{"compound": "H penetration into Ru(0001)", "system": "weakest-bound of 6 H adatoms per supercell (10.5 atoms/nm²), from its preferred subsurface site in the top 2.15 Å to its preferred site 2.15 to 4.3 Å below the surface, others still adsorbed", "method": "RPBE on rescaled rev-vdW-DF2 geometries", "remark": "not checked against measurements; not the effective barrier, as the route passes a lower minimum that would trap the atom", "energy of the saddle point relative to the starting site (without zero-point energy) [eV]": 0.67}
{"compound": "outward diffusion of H at the W(110) surface", "system": "the most weakly bound atom of an adsorbed layer of 15.8 H atoms/nm² (9 per cell), with the others left on the surface, from its most stable site up to 2.15 Å deep to that on the surface", "method": "r2SCAN+rVV10 on rescaled rev-vdW-DF2 geometries", "remark": "not checked against measurements; metastable, as a structure with another adatom moved lies lower; the saddle leads to a state with another adatom moved; not the effective barrier, as the route passes a lower minimum that would trap the atom", "energy of the saddle point relative to the starting site (without zero-point energy) [eV]": 0.08}
{"compound": "outdiffusion of carbon at the NiAl(100) surface with Al termination", "system": "1.5 C/nm², most stable site at 2.15–4.3 Å depth → most stable site at depth ≤ 2.15 Å", "method": "RPBE on rescaled rev-vdW-DF2 geometries", "remark": "not checked against measurements; not the effective barrier, as the route passes a lower minimum that would trap the atom", "energy of the saddle point relative to the starting site (without zero-point energy) [eV]": 0.07}
{"compound": "outward diffusion of N at the Si/Ti-terminated C54-TiSi2(131) surface", "system": "axes a < b < c, 1.4 N atoms/nm², from its most stable site 2.15 to 4.3 Å deep to that up to 2.15 Å deep", "method": "BEEF-vdW on rescaled rev-vdW-DF2 geometries", "remark": "not checked against measurements; not the effective barrier, as the route passes a lower minimum that would trap the atom", "energy of the saddle point relative to the starting site (without zero-point energy) [eV]": 0.73}
{"compound": "outward diffusive transport of S at the mixed Al–Ru termination of RuAl(110)", "system": "1.3 S/nm², most stable site at 2.15–4.3 Å depth → most stable site at depth ≤ 2.15 Å", "method": "rev-vdW-DF2", "remark": "not checked against measurements; metastable, as a structure with a displaced host atom lies lower; the saddle leads to a state with a displaced host atom; not the effective barrier, as the route passes a lower minimum that would trap the atom", "energy of the saddle point relative to the starting site (without zero-point energy) [eV]": 0.76}
{"compound": "outward diffusion of P at the Si-terminated CoSi2(111) surface", "system": "2.0 P atoms/nm², from its most stable site 2.58 to 5.16 Å deep to that up to 2.58 Å deep", "method": "RPBE on rescaled rev-vdW-DF2 geometries", "remark": "not checked against measurements; the thin clean slab is slightly more stable with its upper planes slid; metastable, as a structure with a displaced host atom lies over 1 eV lower; a whole plane shifted sideways, so it may depend on the slab's size; the saddle leads to a state with a displaced host atom; not the effective barrier, as the route passes a lower minimum that would trap the atom", "energy of the saddle point relative to the starting site (without zero-point energy) [eV]": 0.55}
{"compound": "outward diffusive transport of O at the mixed Al–Co termination of CoAl(110)", "system": "O coverage 10.3 nm⁻² (7 per cell), least strongly bound atom, lowest-energy site at depth 2.15–4.3 Å → lowest-energy subsurface site at depth ≤ 2.15 Å, others stay on the surface", "method": "r2SCAN+rVV10 on rescaled rev-vdW-DF2 geometries", "remark": "not checked against measurements; the slab may have a lower magnetic state; magnetic, but relaxed without spin; not the effective barrier, as the route passes a lower minimum that would trap the atom", "energy of the saddle point relative to the starting site (without zero-point energy) [eV]": 0.07}
{"compound": "outward diffusive transport of P at the mixed Si–Ti termination of TiSi(210)", "system": "axes b < c < a, 1.0 P atoms/nm², from its most stable site 2.15 to 4.3 Å deep to that up to 2.15 Å deep", "method": "rev-vdW-DF2", "remark": "not checked against measurements; metastable, as a structure with a displaced host atom lies over 1 eV lower; the saddle leads to a state with a displaced host atom; not the effective barrier, as the route passes a lower minimum that would trap the atom", "energy of the saddle point relative to the starting site (without zero-point energy) [eV]": 0.78}
{"compound": "oxygen outdiffusion at silicon-terminated tetragonal WSi2(112)", "system": "4 O* per cell, areal density 4.8 nm⁻², weakest-binding O emerging from its minimum-energy site ≤ 2.15 Å deep to its minimum-energy surface site, other O* staying adsorbed", "method": "rev-vdW-DF2", "remark": "not checked against measurements; a lower route may have been missed; the saddle leads to a state with another adatom moved; not the effective barrier, as the route passes a lower minimum that would trap the atom", "energy of the saddle point relative to the starting site (without zero-point energy) [eV]": 0.25}
{"compound": "outdiffusion of sulfur at the ScSi(010) surface with Sc termination", "system": "axes c < a < b, 1.7 S atoms/nm², from its most stable site 2.15 to 4.3 Å deep to that up to 2.15 Å deep", "method": "r2SCAN+rVV10 on rescaled rev-vdW-DF2 geometries", "remark": "not checked against measurements; metastable, as a structure with a displaced host atom lies over 1 eV lower; a whole plane shifted sideways, so it may depend on the slab's size; a lower route may have been missed; the saddle leads to a state with a displaced host atom; not the effective barrier, as the route passes a lower minimum that would trap the atom", "energy of the saddle point relative to the starting site (without zero-point energy) [eV]": 1.31}
{"compound": "sulfur diffusion from below toward the Mo(111) surface", "system": "θ = 1.9 S atoms nm⁻², segregation from the preferred site 2.15–4.3 Å deep to the preferred surface site", "method": "rev-vdW-DF2", "remark": "not checked against measurements; metastable, as a structure with a displaced host atom lies over 1 eV lower; the saddle leads to a state with a displaced host atom; not the effective barrier, as the route passes a lower minimum that would trap the atom", "energy of the saddle point relative to the starting site (without zero-point energy) [eV]": 0.62}
{"compound": "migration of the Cl atom deeper into TaSi2 at its Si-terminated (10-12) surface", "system": "1.0 Cl nm⁻², initial state: lowest-energy site ≤ 2.15 Å deep, final state: lowest-energy site 2.15–4.3 Å deep", "method": "rev-vdW-DF2", "remark": "not checked against measurements; a host atom moved far off its site; metastable, as a structure with a displaced host atom lies over 1 eV lower; the saddle leads to a state with a displaced host atom; not the effective barrier, as the route passes a lower minimum that would trap the atom", "energy of the saddle point relative to the starting site (without zero-point energy) [eV]": 1.42}